First-principles data

According to ωB97X-D3(BJ), gaseous RuH(CH2CHCH2)2I (remark: a species has a lower, rearranged form) has a net dipole moment of 5.33 D. At the ωB97X-D3(BJ) level, gaseous Ru(cyclo[CHCHCHCHN])(NHSi(NH2)3) shows a net dipole moment of 2.78 D. According to ωB97X-D3(BJ), gaseous W(OH)2Cl3 has a net dipole moment of 2.50 D. At the ωB97X-D3(BJ) level, gaseous MoCl2F3 shows a net dipole moment of 0.32 D. According to ωB97X-V, gaseous W(N(CH3)2)(CH3)5 has a net dipole moment of 3.01 D. At the rev-vdW-DF2 level, gaseous GaC10H17N2, the monomer of Ga2(C9H14N2)2(Me)2 (C9H14N2 has SMILES CC(C)(C)[N-]Cc1ccc[n-]1) (from the crystalline phase in C2/c with Z_prim = 4, hypothetical structure borrowing the Al analogue's packing) shows a permanent electric dipole moment (μ) of 3.81 D. At the ωB97X-D3(BJ) level, gaseous Mo((CH3)3CNH)(N(CH3)2)3 shows a net dipole moment of 0.17 D. At the ωB97X-D3(BJ) level, gaseous IrH(CH2CHCH2)(CH3O)(CO)2 shows a net dipole moment of 2.37 D. At the ωB97X-D3(BJ) level, gaseous Ga(OH)3 shows a net dipole moment of 0.01 D. According to rev-vdW-DF2, gaseous Au3(C5HF6N2)3 (C5HF6N2 has SMILES FC(F)(F)c1cc(C(F)(F)F)[n-]n1) (from the crystalline phase in P1̄ with Z_prim = 2) has a permanent electric dipole moment (μ) of 0.06 D and a mean distance between bonded gold and nitrogen atoms of 2.002 Å. At the rev-vdW-DF2 level, gaseous Li4Na4(OtBu)8 (from the crystal with space group P21, 4 formula units per primitive cell) shows a permanent electric dipole moment (μ) of 0.00 D, a mean distance between bonded lithium and oxygen atoms of 1.884 Å, a mean distance between bonded sodium and oxygen atoms of 2.422 Å, a mean d(Li···Li), bridged of 2.444 Å, a mean bridged Li-Na distance of 2.772 Å and a mean d(Na···Na), bridged of 3.281 Å. According to ωB97X-D3(BJ), gaseous Sn(CH3S)(CH3)3 has a net dipole moment of 2.20 D. According to ωB97X-D3(BJ), gaseous RhO(CH2CHCH2)(CO)2 (remark: a species has a lower, rearranged form) has a net dipole moment of 5.25 D. According to ωB97X-D3(BJ), gaseous Mo(CH3CH(CH3)O)(N(CH3)2)3 has a net dipole moment of 1.12 D. According to ωB97X-D3(BJ), gaseous In(CH3)(NH2)2 has a net dipole moment of 1.33 D. At the ωB97M-V without VV10//ωB97X-D3(BJ) level, gaseous Cu(nacnac)(NCMe) (name: (acetonitrile)(N,N'-dimethyl-2,4-pentanediiminato)copper) shows a net dipole moment of 3.05 D. At the ωB97X-D3(BJ) level, gaseous Ti(NH2)I3 shows a net dipole moment of 2.80 D. At the ωB97X-D3(BJ) level, gaseous IrH2(CH3)(CO)3 shows a net dipole moment of 1.54 D. At the ωB97X-D3(BJ) level, gaseous Ni((CH3)3CNH)(acac) (acac: acetylacetonate) shows a net dipole moment of 1.19 D. According to ωB97X-D3(BJ), gaseous RuO(HCOO)F3 has a net dipole moment of 3.12 D. According to ωB97M-V without VV10//ωB97X-D3(BJ), gaseous Sn(MeCp)2 (name: bis(methylcyclopentadienyl)tin) has a net dipole moment of 0.27 D. According to ωB97X-D3(BJ), gaseous YCp2Cl has a net dipole moment of 3.57 D. According to ωB97X-D3(BJ), gaseous NbFI4 has a net dipole moment of 0.54 D. At the ωB97X-D3(BJ) level, gaseous Hf(SiCl(OSiH3)2)Cl3 shows a net dipole moment of 3.37 D. According to ωB97X-D3(BJ), gaseous Mo(OH)BrCl4 has a net dipole moment of 1.65 D. According to rev-vdW-DF2, gaseous InC13H27O2, the monomer of In2(C5H9O2)2(C4H9)4 (C5H9O2 has SMILES [O-]CC1CCCO1, C4H9 has SMILES [CH2-]C(C)C) (from the crystal with space group P-1, 1 formula unit per primitive cell, hypothetical packing copied from the Al analogue) has a permanent electric dipole moment (μ) of 4.11 D and a lowest harmonic frequency of 18 cm-1. According to rev-vdW-DF2, gaseous Al2(C4H11OSi)2(CH2SiMe3)4 (C4H11OSi has SMILES C[Si](C)(C)C[O-], CH2SiMe3 has SMILES C[Si](C)(C)[CH2-]) (from the crystalline phase in P1̄ with Z_prim = 2, hypothetical structure borrowing the Ga analogue's packing) has a permanent electric dipole moment (μ) of 0.00 D, a lowest harmonic frequency of 12 cm-1, a mean distance between bonded aluminum and oxygen atoms of 1.872 Å and a mean distance between bonded aluminum and carbon atoms of 1.971 Å. According to ωB97X-D3(BJ), gaseous W(OH)Br4 has a net dipole moment of 1.59 D. At the PBE0-D3(BJ) level, gaseous [IrCl(cod)]2 (cod: 1,5-cyclooctadiene) shows a permanent electric dipole moment of 2.79 D and a calculated ε_LUMO − ε_HOMO of 4.30 eV. According to rev-vdW-DF2, gaseous Ca(C13H22N)2 (C13H22N has SMILES Cc1c(C)c(CCN(C)C)[c-](C)c1C) (from the crystalline phase in R3̄c with Z_prim = 6, hypothetical structure borrowing the Ba analogue's packing) has a permanent electric dipole moment (μ) of 4.63 D, a mean distance between bonded calcium and carbon atoms of 2.707 Å and a mean distance between bonded calcium and nitrogen atoms of 2.734 Å. At the ωB97X-D3(BJ) level, gaseous CH3SiHClSiCl(CH3)CH3 shows a net dipole moment of 0.79 D. According to ωB97X-D3(BJ), gaseous MoH(OSiF(OSiH3)2)(MeCp)(CO)(NO) has a net dipole moment of 5.69 D.